Calculated properties

| formula | symmetry | system | theory | remark | result |
|---|---|---|---|---|---|
| gaseous TiH2Cl | - | name: chlorodihydridotitanium | binary-encounter-Bethe (BEB) theory on G0W0 levels//ωB97X-D3(BJ) | not checked against measurements | electron-impact ionization rate coefficient (Maxwellian electrons, kT = 2 eV) 2.2e-16 m³/s; electron-impact ionization rate coefficient (Maxwellian electrons, kT = 3 eV) 1.9e-15 m³/s; electron-impact ionization rate coefficient (Maxwellian electrons, kT = 5 eV) 1.3e-14 m³/s; electron-impact ionization rate coefficient (Maxwellian electrons, kT = 10 eV) 6.3e-14 m³/s |
| individual Ag adatom at the Al(111) B-step with triangular microfacets | - | - | PBEsol | the same calculation in r2SCAN+rVV10 missed its lab check on barriers | hopping barrier on the upper terrace 0.053 eV; hopping barrier along the step's foot 0.468 eV; barrier for descending the step by a hop, from its upper edge 0.244 eV; Ehrlich-Schwoebel barrier by a hop (descent saddle less terrace saddle) 0.159 eV; barrier for descending the step by exchange, from its upper edge 0.041 eV; Ehrlich-Schwoebel barrier by exchange (descent saddle less terrace saddle) -0.044 eV |
| carbon | Fd$\bar{3}$m, No. 227 | Cl$_{\mathrm{C}}$ center, net spin 2 μB at charge -1 and 1 μB at charge -2 | HISS | such values missed their lab check | relaxation energy (charge -1, from the geometry of charge -2) 0.20 eV; Huang Rhys factor (charge -1, from the geometry of charge -2) 2.7; effective phonon energy (charge -1, along the -1/-2 configuration coordinate) 74 meV; relaxation energy (charge -2, from the geometry of charge -1) 0.23 eV; Huang Rhys factor (charge -2, from the geometry of charge -1) 2.9; effective phonon energy (charge -2, along the -1/-2 configuration coordinate) 78 meV |
| amorphous Ga-Zn oxide (Ga:Zn = 1:1) | - | Zn atom (neighbours O at 1.94, 1.98, 2.13 and 2.14 Å; nearest metal Zn at 2.65 Å; 5.09 Å from the defect) at an O vacancy holding one H (charge 0; as H on metal; the missing O was bonded to 2 Ga and 1 Zn; nearest metals Ga at 1.9 Å, Ga at 2.0 Å, Zn at 3.4 Å, Ga at 3.7 Å and Ga at 3.7 Å) | HSE06 on r²SCAN geometries | a learned potential made the glass; this form is never the stable one in HSE06 | net s spin on the atom (in its PAW sphere) 0.028 electrons; net p spin on the atom (in its PAW sphere) 0.029 electrons; net d spin on the atom (in its PAW sphere) 0.015 electrons |
| amorphous oxide with a metal composition of In:Ga:Zn = 2:3:1 | - | O atom (bonded to 1 In and 2 Ga; to 2 In and 2 Ga without the defect; 2.95 Å from the defect) at an O vacancy (charge +2; the missing O was bonded to 1 In and 2 Ga; nearest metals Ga at 1.9 Å, In at 2.0 Å, Ga at 2.2 Å, In at 2.9 Å and Ga at 3.6 Å) | r2SCAN | not checked against measurements; a learned potential made the glass; includes a lasting rearrangement of the glass; without the cell's charged background, about 0.2 eV higher per unit of positive charge; with the core hole its sign may differ | initial-state O 1s binding-energy shift (relative to its element's mean in the defect-free film) 0.38 eV; initial-state O 1s binding-energy shift (relative to the same atom without the defect) 0.30 eV |
| EtCp* → cyclo[C(CH$_2$CH$_2$)CHCHCHCH]* + H* on Ir(100) | - | - | optB88-vdW//rev-vdW-DF2 | the same calculation in rev-vdW-DF2 missed its lab check | activation barrier from the adsorbed reactant 0.55 eV |
| HZO | Pc, No. 7 | V$_{\mathrm{O}}$-Si$_{\mathrm{Hf}}$ complex, on the O site with 2 Hf + 1 Zr neighbours at a mean 2.11 Å, net spin 0 μB at charge 0 and 1 μB at charge -1, in a metastable form at charge -1 | HISS | it has rearranged away from the named sites | mass-weighted displacement ΔQ between the charge states (0/-1) 1.86 amu^½ Å; largest displacement of an atom between the charge states (0/-1) 0.17 Å |
| MgZnSe$_2$ | P$\bar{4}$m2, No. 115 | Cl$_{\mathrm{i}}$ center, an ordered alloy, in the growth that favours it most, with chemical potentials relative to the elements of -1.9 eV for Cl | r²SCAN+rVV10 with HSE06 band edges + a polaron self-interaction correction | a lower state may be missing; not checked against measurements | formation energy with Fermi level at valence band top (charge 0) 2.50 eV |
| quartz (silica) | P3$_2$21, No. 154 | K$_{\mathrm{i}}$-B$_{\mathrm{Si}}$ complex, charge 0 | r2SCAN | such values missed their lab check | initial-state O 1s binding-energy shift from the perfect crystal (one atom 1.5 Å from the defect's centre, the lower in value of 2 sorts there) -0.95 eV; initial-state O 1s binding-energy shift from the perfect crystal (one atom 1.5 Å from the defect's centre, the higher in value of 2 sorts there) -0.80 eV; initial-state O 1s binding-energy shift from the perfect crystal (one atom 2.0 Å from the defect's centre) -0.96 eV; initial-state Si 2p binding-energy shift from the perfect crystal (one atom 2.7 Å from the defect's centre) -0.03 eV; initial-state O 1s binding-energy shift from the perfect crystal (one atom 2.8 Å from the defect's centre) -1.13 eV; initial-state Si 2p binding-energy shift from the perfect crystal (one atom 3.0 Å from the defect's centre) -0.32 eV |
| zinc-blende ZnSe | F-43m | Sc on Zn's site, charge +1, atom: Zn with 4 Se at 2.43 to 2.50 Å, 4.1 Å from the defect | r2SCAN | - | Bader charge of Zn (ground state) 0.80 e; change in the Bader charge of Zn (from the perfect crystal) 0.00 e |
| a regular Al-O bond near the interface of Al2SiO5 on GaN(0001) | - | 1.1 Å into the amorphous Al2SiO5 from interface 2, the N face, (000-1), of GaN against Al2SiO5, total charge 0, reaction: Al-O + H2 → Al-H + H-O | HISS | one path at one site in one model; the bonds that change differ from those named; the products have a lower arrangement; not checked against measurements | reverse barrier 0.60 eV; reaction energy (final less initial state) 0.75 eV |
| AlI$_2$* on Al-terminated NiAl(100) | - | - | r²SCAN+rVV10//rev-vdW-DF2 | the same calculation in rev-vdW-DF2 missed its lab check; an adsorbate has partly split; some starts fell apart, so it may be short-lived | formation energy (against Al(s), HI(g) and H2(g)) -3.98 eV |
| a-GeSe$_2$ | - | reaction Ge-Se + HCl → Ge-Cl + H-Se of one molecule with one Ge-Se bond, at one 2.36 Å bond picked as typical, with the attacked Ge bonded to 4 Se, and the leaving Se to 2 Ge at an angle of 102° to the bond, at the transition state | r²SCAN+rVV10 | a learned potential made the glass | imaginary wavenumber with the rest of the glass held still 315 cm-1; distance from the attacked Ge to the leaving Se 2.57 Å; distance from the attacked Ge to the molecule's Cl 2.67 Å; distance from the molecule's Cl to the transferred H 1.80 Å; distance from the leaving Se to the transferred H 1.58 Å |
| monoclinic zirconia | - | C$_{\mathrm{O}}$-C$_{\mathrm{O}}$ complex, charge +1, spin 1/2, on the O site with 3 Zr at a mean 2.09 Å and the O site with 3 Zr at a mean 2.09 Å, about C1 symmetry, nucleus: O with 4 Zr at 2.12 to 2.31 Å, 3.69 Å from the atom with the most spin | PBEsol on HSE06 geometries | - | isotropic ¹⁷O hyperfine coupling a -4.99 MHz; axial ¹⁷O hyperfine coupling b (A∥ = a + 2b) -2.12 MHz; quadrupole coupling eQVzz/h of ¹⁷O 0.63 MHz; net spin on the atom (in its Voronoi cell) 0.018 electrons |
| h-boron nitride | - | N$_{\mathrm{B}}$-Mg$_{\mathrm{B}}$ complex, at the measured lattice, charge 0, spin 1/2, about C1 symmetry, nucleus: N with 3 N at 1.31 to 1.41 Å, part of the defect and with the most spin | PBEsol on HSE06 geometries | - | isotropic ¹⁴N hyperfine coupling a 27.4 MHz; axial ¹⁴N hyperfine coupling b (A∥ = a + 2b) 24.8 MHz; quadrupole coupling eQVzz/h of ¹⁴N -5.64 MHz; net spin on the atom (in its Voronoi cell) 0.367 electrons |
| gaseous AlH(OH)2 | - | name: hydridodihydroxoaluminium | binary-encounter-Bethe (BEB) theory on G0W0 levels//ωB97X-D3(BJ) | not checked against measurements | total electron-impact ionization cross section at 200 eV 5.73 Å²; total electron-impact ionization cross section at 500 eV 3.46 Å²; total electron-impact ionization cross section at 1000 eV 2.12 Å² |
| [ReO$_3$(C$_2$HO$_4$)(H$_2$O)$_2$] in aqueous solution | - | distorted octahedral, singlet, ligand bound by 1 carboxyl O, protonated at carboxyl O; ligand, in any protonation state: oxalate | ωB97M-V/SMD//B3LYP-D4 with no outer waters | - | intrinsic atomic orbital charge on Re 2.19 e; intrinsic atomic orbital charge on the oxalate ligand -0.62 e; mean intrinsic atomic orbital charge per oxo ligand -0.62 e; mean intrinsic atomic orbital charge per water ligand 0.15 e; intrinsic atomic orbital charge on the most positive H 0.447 e |
| protolytic elimination of HCl from Hf(NH$_2$)Cl$_3$ + NH$_3$ to form Hf(NH$_2$)$_2$Cl$_2$ in the gas phase | - | - | ωB97M-V//ωB97X-D3(BJ) | this method missed its lab check on transition metals' reaction enthalpies | reaction enthalpy at 298 K 82.0 kJ/mol; Gibbs energy of reaction at 100 °C and 1 bar 87.3 kJ/mol; Gibbs energy of reaction at 200 °C and 1 bar 88.1 kJ/mol; Gibbs energy of reaction at 300 °C and 1 bar 88.7 kJ/mol; Gibbs energy of reaction at 400 °C and 1 bar 89.0 kJ/mol |
| clean c(4×4)α-reconstructed GaAs(001) surface | - | reaction As4(g) → As4* (adsorption of a growth species), 1.28 nm² cell | HSE06-D3(BJ)//r²SCAN+rVV10 | not checked against measurements | adsorption energy (negative if bound) -1.59 eV |
| wurtzite aluminum nitride | P6$_3$mc, No. 186 | Zn$_{\mathrm{Al}}$ center, charge 0, spin 1/2, about C3v symmetry, nucleus: N with 4 Al at 1.89 to 1.90 Å, 2.92 Å from the atom with the most spin, mean of 3 alike | HSE06 | - | isotropic ¹⁴N hyperfine coupling a 2.56 MHz; axial ¹⁴N hyperfine coupling b (A∥ = a + 2b) 2.45 MHz; quadrupole coupling eQVzz/h of ¹⁴N 0.27 MHz; field-gradient asymmetry η 0.22; net spin on the atom (in its Voronoi cell) 0.043 electrons; net s spin on the atom (in its PAW sphere) 0.002 electrons |
| the reaction Cu(hfac)(cod)* → Cu(cod)* + hfac* on Al-terminated θ-CuAl2(001) precovered with 13.7 H per nm² | - | 1.83 nm² cell, cod: 1,5-cyclooctadiene, hfac: hexafluoroacetylacetonate | harmonic transition-state theory on RPBE//rev-vdW-DF2 | the barrier may be too high, as the path starts above the reactants' lowest state; the saddle has no imaginary mode on a rigid slab; the surface itself rearranges; the layer rearranges into a higher form than its reference, and a lower one may exist; may include a further rebuilding of the surface; any barrier to entering the layer is left out; may be too fast, as any rise to the separated fragments isn't counted | log10 of the reaction probability per collision from the gas (300 °C, if the layer doesn't block it) -10.2 |
| Ru(acac)3 adsorbed on Al-terminated RuAl(100) precovered with 11.2 H per nm² | - | 1.61 nm² cell, acac: acetylacetonate | rev-vdW-DF2 | - | shortest bond from adsorbate O to surface Al 1.75 Å; longest Ru-C bond length within the adsorbate 2.35 Å; longest C-C bond length within the adsorbate 1.52 Å; longest C-O bond length within the adsorbate 1.40 Å; longest Ru-O bond length within the adsorbate 2.20 Å |
| amorphous oxide of In and Ga in the atomic ratio 1:1 | - | 12 O atoms (those within 4 Å of the defect) at an O vacancy (charge +2; the missing O was bonded to 1 In and 2 Ga; nearest metals Ga at 1.8 Å, Ga at 2.3 Å, In at 2.5 Å, In at 3.1 Å and In at 3.4 Å) | r2SCAN | not checked against measurements; a learned potential made the glass; without the cell's charged background, about 0.2 eV higher per unit of positive charge | mean initial-state O 1s binding-energy shift (relative to the same atoms without the defect) -0.02 eV |
| aqueous conversion of [Mn(C2H7NO)(OH)(H2O)3]⁺ (octahedral, sextet, ligand bound by 1 alcohol OH and 1 amine N, protonated at coordinated alcohol O) to [Mn(C2H7NO)(OH)(H2O)2]⁺ (trigonal bipyramidal, sextet, ligand bound by 1 alcohol OH and 1 amine N, protonated at coordinated alcohol O) | - | balanced by liquid water; ligand, in any protonation state: ethanolamine | PBE0-D3(BJ)/SMD//B3LYP-D4 with no outer waters | not checked against measurements | standard Gibbs energy change at 25 °C -5.2 kJ/mol |